{"formula": "wurtzite Al0.67Sc0.33N with 2.08% Zn and 2.08% Ti on the cation sublattice", "case": "zero stress, one Al30Sc16TiZnN48 special quasirandom structure (SQS)", "xc": "HSE06", "remark": "this method missed its lab check", "computed bandgap (counting any defect levels) [eV]": 4.13}
{"formula": "wurtzite AlN with 16.7% Zn and 16.7% Ti on the cation sublattice", "case": "zero stress, one Al32Zn8Ti8N48 special quasirandom structure (SQS)", "xc": "HSE06", "remark": "this method missed its lab check", "computed bandgap (counting any defect levels) [eV]": 2.61}
{"formula": "polar orthorhombic (Pca21) HfO2 with Ba on 3.12% of the cation sites and compensating vacancies on 1.56% of the O sites", "case": "(111) film at +3% biaxial strain, one quasi-random Hf31BaO63 cell, uniform polarization reversal with oxygen crossing the cation planes, through Pbcm", "xc": "HSE06 on r2SCAN+rVV10 geometries", "computed bandgap (at the transition state) [eV]": 5.09}
{"formula": "anatase-type TiO2 with 3 Sc on the Ti sublattice and 1 Sc in interstitial positions per 16 formula units", "case": "minimum-energy configuration among those examined, symmetry P1, at zero applied stress", "xc": "PBEsol", "remark": "not checked against measurements", "computed bandgap [eV]": 2.17}